Simulation summary

α-quartz silica, oxygen divacancy (VO–VO), charge +1, spin 1/2, about C1 symmetry, nucleus: O with 2 Si at 1.61 to 1.64 Å, 1.64 Å from the atom with the most spin, the lower in isotropic coupling's size of 2 such; PBEsol on HSE06 geometries (remark: this charge is never the stable one); isotropic hyperfine parameter a for ¹⁷O -15.9 MHz; ¹⁷O dipolar hyperfine coupling T (A∥ = a_iso + 2T) -10.8 MHz; ¹⁷O quadrupole coupling constant -5.17 MHz; net spin within the atom's Voronoi cell 0.069 electrons
reaction Si(OH)2(g) + e⁻ → Si(OH)⁺(g) + OH(g) + 2e⁻; CCSD(T)//ωB97X-D3(BJ) (remark: not checked against measurements); thermochemical threshold at 0 K 12.00 eV